First-principles data

bare GaN(10-10), surface Ga atom (bonded to 3 N, and to S of the adsorbate; 0.1 Å above the adsorbate-free surface's top heavy atom) beside reacted H2S (split into SH (on Ga) and H (on N)), coverage 1.01 per nm² | r²SCAN ΔSCF on r²SCAN+rVV10 geometries (remark: its lab check passed, but had no case like this; its calibration, in a metal, may not carry over; other products may be lower) | Ga 2p3/2 XPS peak position on a binding-energy scale zeroed at the adsorbate-free surface's vacuum level and calibrated with one measured line 1121.97 eV
amorphous InGaZnO4 bearing 6.9 OH groups per square nanometer, surface Ga atom (bonded to 4 O, and to N of the adsorbate; 0.8 Å below the adsorbate-free surface's top heavy atom) beside reacted Sn(NMe2)4 (turned into C8H25N4Sn (with H from the slab, on Ga and O)), surface coverage 0.86 nm⁻² | r²SCAN ΔSCF on r²SCAN+rVV10 geometries (remark: its lab check passed, but had no case like this; one small patch, and a learned potential made the glass; the surface is metastable, as it has a lower form; its calibration, in a metal, may not carry over; other products may be lower) | Ga 2p3/2 XPS peak position on a binding-energy scale zeroed at the adsorbate-free surface's vacuum level and calibrated with one measured line 1122.06 eV
bare RuAl (110) substrate, Ga atom (in ClGa; bonded to Cl, and to 2 Ru of the surface) of reacted GaCl3 (split into ClGa (on Ru) and 2 × Cl (on Al and Ru)), surface coverage 1.00 nm⁻² | PBEsol ΔSCF on r²SCAN+rVV10 geometries (remark: its lab check passed, but had no case like this; its calibration, in a metal, may not carry over; other products may be lower) | Ga 2p3/2 BE (vs. EF, one-point calibration to experiment) 1116.43 eV
bare AlN (10-10) substrate, Ga atom (in CH3Ga; bonded to C, and to 2 N and Al of the surface) of reacted GaMe3 (split into CH3Ga (on Al and N) and 2 × CH3 (on Al)), surface coverage 1.08 nm⁻² | HSE06 ΔSCF on r²SCAN+rVV10 geometries (remark: its lab check passed, but had no case like this; its calibration, in a metal, may not carry over; other products may be lower) | Ga 2p3/2 XPS peak position on a binding-energy scale zeroed at the adsorbate-free surface's vacuum level and calibrated with one measured line 1123.03 eV
Ru(0001), with a quarter layer of O in hcp hollows (2×2), Ga atom (bonded to 3 C, and to O of the surface) of intact adsorbed GaMe3, coverage 0.99 per nm² | RPBE ΔSCF on r²SCAN+rVV10 geometries (remark: its lab check passed, but had no case like this; its calibration, in a metal, may not carry over; at best metastable, as a reacted form is lower) | Ga 2p3/2 BE (vs. EF, one-point calibration to experiment) 1115.93 eV
dried amorphous SiO2, with strained, exposed Si and 1.4 free OH per nm², Ga atom (in C4H10Ga; bonded to 2 C, and to O of the surface) of reacted GaEt3 (split into C4H10Ga (on O) and C2H5 (on Si)), coverage 0.69 per nm² | HSE06 ΔSCF on r²SCAN+rVV10 geometries (remark: its lab check passed, but had no case like this; one small patch, and a learned potential made the glass; the surface is metastable, as it has a lower form; its calibration, in a metal, may not carry over; other products may be lower) | Ga 2p3/2 XPS peak position on a binding-energy scale zeroed at the adsorbate-free surface's vacuum level and calibrated with one measured line 1123.31 eV
gaseous tris(tert-butyl)gallium (Ga(tBu)3), Ga atom (bonded to 3 C), isolated gas-phase molecule | PBEsol ΔSCF on r²SCAN+rVV10 geometries (remark: its lab check passed, but lacked some of these elements; its calibration, in a metal, may not carry over) | EB(Ga 2p3/2) (E_vac = 0, calibrated to one experimental line) 1122.38 eV
clean (001)-oriented C54 TiSi2 surface, Ga atom (bonded to 3 C, and to Si and Ti of the surface) of intact adsorbed GaMe3, surface coverage 0.64 nm⁻² | PBEsol ΔSCF on r²SCAN+rVV10 geometries (remark: its lab check passed, but had no case like this; the thin slab distorts; the surface is metastable, as it has a lower form; its calibration, in a metal, may not carry over; at best metastable, as a reacted form is lower) | Ga 2p3/2 BE (vs. EF, one-point calibration to experiment) 1116.23 eV
Ir(111), with a quarter layer of O in fcc hollows (2×2), Ga atom (bonded to 3 C, and to O of the surface) of intact adsorbed GaEt3, coverage 0.98 per nm² | RPBE ΔSCF on r²SCAN+rVV10 geometries (remark: its lab check passed, but had no case like this; its calibration, in a metal, may not carry over; at best metastable, as a reacted form is lower) | Ga 2p3/2 BE (vs. EF, one-point calibration to experiment) 1115.54 eV
beta-Ga2O3 (010) (clean surface) | r²SCAN ΔSCF on r²SCAN+rVV10 geometries (remark: its lab check passed, but had no case like this; the surface is metastable, as it has a lower form; its calibration, in a metal, may not carry over) | Ga 2p3/2 core-level binding energy of an interior atom about 4 Å below the surface (relative to vacuum, calibrated against one experimental peak) 1123.11 eV
HfO2(-111) (monoclinic, clean surface), Ga atom (bonded to 3 C, and to O of the surface) of intact adsorbed GaMe3, surface coverage 0.76 nm⁻² | PBEsol ΔSCF on r²SCAN+rVV10 geometries (remark: its lab check passed, but had no case like this; its calibration, in a metal, may not carry over) | Ga 2p3/2 XPS peak position on a binding-energy scale zeroed at the adsorbate-free surface's vacuum level and calibrated with one measured line 1121.25 eV
bare GaAs (110) substrate, surface Ga atom (bonded to 3 As, and to Br of the adsorbate; 0.2 Å below the adsorbate-free surface's top heavy atom) beside reacted HBr (split into Br (on Ga) and H (on As)), surface coverage 0.74 nm⁻² | PBEsol ΔSCF on r²SCAN+rVV10 geometries (remark: its lab check passed, but had no case like this; its calibration, in a metal, may not carry over; other products may be lower) | Ga 2p3/2 XPS peak position on a binding-energy scale zeroed at the adsorbate-free surface's vacuum level and calibrated with one measured line 1121.45 eV
gaseous gallium trifluoride (GaF3), Ga atom (bonded to 3 F), isolated gas-phase molecule | HSE06 ΔSCF on r²SCAN+rVV10 geometries (remark: its lab check passed, but lacked some of these elements; its calibration, in a metal, may not carry over) | EB(Ga 2p3/2) (E_vac = 0, calibrated to one experimental line) 1127.28 eV
amorphous Si3N4 with 4.3 NH2 and 4.3 NH per nm², Ga atom (bonded to 3 C, and to N of the surface) of intact adsorbed GaEt3, coverage 0.86 per nm² | r²SCAN ΔSCF on r²SCAN+rVV10 geometries (remark: its lab check passed, but had no case like this; one small patch, and a learned potential made the glass; the surface is metastable, as it has a lower form; its calibration, in a metal, may not carry over) | Ga 2p3/2 XPS peak position on a binding-energy scale zeroed at the adsorbate-free surface's vacuum level and calibrated with one measured line 1120.04 eV
hydroxylated wurtzite ZnO(0001) surface with 5.6 OH per nm² in bridge sites, Ga atom (in C2H6Ga; bonded to 2 C, and to 2 O of the surface) of the adsorbed product of the step O-H* + GaMe3 → O-GaMe2* + CH4, surface coverage 0.92 nm⁻² | HSE06 ΔSCF on r²SCAN+rVV10 geometries (remark: its lab check passed, but had no case like this; the slab has an unscreened polarization field; the slab's own field lowers the top's lines by roughly 0.2 eV against the substrate's; its calibration, in a metal, may not carry over; the product may have lower forms) | Ga 2p3/2 XPS peak position on a binding-energy scale zeroed at the adsorbate-free surface's vacuum level and calibrated with one measured line 1119.72 eV
gaseous trimethylgallium (GaMe3), Ga atom (bonded to 3 C), isolated gas-phase molecule | RPBE ΔSCF on r²SCAN+rVV10 geometries (remark: its lab check passed, but lacked some of these elements; its calibration, in a metal, may not carry over) | EB(Ga 2p3/2) (E_vac = 0, calibrated to one experimental line) 1123.01 eV